Simulation summary

Ba₄As₂HBr in R3̄m (under biaxial strain of +3% in the (0001) plane) was studied in PBEsol (remark: without LO-TO splitting), where its highest Γ-point phonon frequency equals 542 1/cm.